BaPtS3 [P63/mmc] / HSE06 hybrid DFT (remark: doubtful: it includes the strain energy of another functional's geometry) / formation enthalpy -1.11 eV/atom
AgH4WNTe4 [I-4, #82] / r²SCAN+D3(BJ) / formation enthalpy -0.13 eV/atom
TaZnAl2 [I4/mmm, #139] / HSE06 hybrid DFT / formation enthalpy -0.23 eV/atom
Pb3CdTe4 [R-3m] / PET-MAD-S 1.6 (machine-learned potential) / formation enthalpy -0.50 eV/atom
Li4AlGa3O8 [P1, #1] / MACE-MPA-0 (machine-learned potential) / formation enthalpy -2.34 eV/atom
In4Al2N3As3 [P3m1, #156] / mBEEF / formation enthalpy -0.07 eV/atom
ZrMoSi [Pnma, #62] / r²SCAN+rVV10 / formation enthalpy -0.78 eV/atom
Sn2Ge3Se2Te3 [C2/m] / r2SCAN meta-GGA / formation enthalpy -0.13 eV/atom
NpMn2Ge2 [I4/mmm, #139] / r2SCAN meta-GGA (remark: not the ground state; doubtful) / formation enthalpy -0.43 eV/atom
NaHf2Cl6 [P-31m, #162] / HSE06 hybrid DFT / formation enthalpy -1.58 eV/atom
SrPb4Te2Se3 [Cm, #8] / WC (remark: doubtful: it includes the strain energy of another functional's geometry) / formation enthalpy -0.81 eV/atom
UFe4Al [F-43m, #216] / rMS-RPBEl (remark: doubtful) / formation enthalpy 0.01 eV/atom
CdZn7S8 [P3m1, #156] / DFT (PBEsol) / formation enthalpy -0.78 eV/atom
Sc3Cu4 [I4/mmm, #139] / GAM (remark: doubtful: it includes the strain energy of another functional's geometry) / formation enthalpy -0.06 eV/atom
TiRhAgSn [F-43m, #216] / MS1 / formation enthalpy -0.43 eV/atom
GdAgOTe [P4/nmm] / r2SCAN meta-GGA / formation enthalpy -2.01 eV/atom
Mg2MnPN4 [Fmm2, #42] / HSE06 hybrid DFT / formation enthalpy -0.72 eV/atom
Ca4Au4AsPBi2 [P3m1, #156] / DFT (PBEsol) / formation enthalpy -0.73 eV/atom
RuNiCo4 [C2/m, #12] / DFT-LDA (remark: doubtful: it includes the strain energy of another functional's geometry) / formation enthalpy 0.46 eV/atom
CuGaSeS [P-4, #81] / SCAN+rVV10 (remark: doubtful: it includes the strain energy of another functional's geometry) / formation enthalpy -0.60 eV/atom
Nb2PtAg3 [Pmm2, #25] / DFT (PBEsol) / formation enthalpy -0.02 eV/atom
Fe6Cu3PdIr2 [P4/mmm, #123] / HSE06 hybrid DFT (remark: doubtful: it includes the strain energy of another functional's geometry) / formation enthalpy 0.03 eV/atom
Al3Ni4 [I4/mmm, #139] / AM05 (remark: doubtful: it includes the strain energy of another functional's geometry) / formation enthalpy -0.42 eV/atom
Mg6S5Se [R3m, #160] / DFT (PBEsol) / formation enthalpy -1.38 eV/atom